Simulation summary

Crystal & Space group & Case & Theory & Remark & Result \\
\hline
cobalt carbide Co$_{2}$C & Pnnm, orthorhombic & (100)-oriented surface, 6.5 Å film & WC & doubtful: it includes the strain energy of another functional's geometry & specific surface energy 2.8 J m-2 \\
akimotoite (MgSiO$_{3}$) & R-3, rhombohedral & (0001)-oriented surface, 9.2 Å film & PBE+D3(BJ) & - & electron affinity (EA) 0.4 eV \\
rock-salt HfN & Fm-3m & (001) surface, 13.6 Å film & PBEsol & doubtful: it includes the strain energy of another functional's geometry & specific surface energy 1.7 J m-2 \\
gadolinium oxide GdO & F-43m, cubic & (110)-oriented surface, 7.6 Å film & PBE & not the ground state & mean nearest-neighbour distance 2.216 angstrom; distance between the top and bottom atomic planes of the slab 5.420 angstrom; shortest interatomic distance d$_{min}$ 2.170 angstrom \\